Simulation summary

Cs₂CuMnI₅Cl (Fmm2, orthorhombic) by LDA+U (remark: doubtful: it includes the strain energy of another functional's geometry) => energy of mixing ΔE_mix (reference states: Cs₂CuMnCl₆ and Cs₂CuMnI₆, both in space group I4/mmm) 11.72 meV per atom
Cs₂CuMnI₃Cl₃ (Fmm2, orthorhombic) by PBEsol (remark: doubtful: the cell and its end members may not have kept one structure) => energy of mixing ΔE_mix (reference states: Cs₂CuMnCl₆ and Cs₂CuMnI₆, both in space group I4/mmm) 20.49 meV per atom